Computed values

PBE gives CeScCSe in P63mc a calculated bandgap energy of 0.0 eV.